First-principles data

According to r2SCAN+rVV10, RuO4 adsorbed on a full inhibitor layer of 2,2,6,6-tetramethyl-3,5-heptanedione (enol) (bound by Hthd → C11H19O2* + ½ H2; 1.3 per nm²) on bare copper(111) (surface cell area 1.48 nm²) (remark: the inhibitors move aside, over an unknown barrier) has a shortest distance from the molecule's O to the surface's Cu of 1.96 Å, a height of the precursor's Ru above the undisturbed layer's top heavy atom of -2.8 Å and a net Bader charge of the adsorbed molecule of -2.12 e. At the r2SCAN+rVV10 level, tricarbonyl(trimethylenemethane)ruthenium adsorbed on a full inhibitor layer of acetic acid (bound by AcOH + OH* → C2H3O2* + H2O; 5.6 per nm²), less one molecule per cell, on Cu2O(100) with 5.6 bridging OH per nm² (a model of copper's native oxide) (1.43 nm² cell) shows a shortest distance from the molecule's O to the surface's Cu of 2.96 Å, a height of the precursor's Ru above the undisturbed layer's top heavy atom of 1.5 Å and a net Bader charge of the adsorbed molecule of -0.02 e.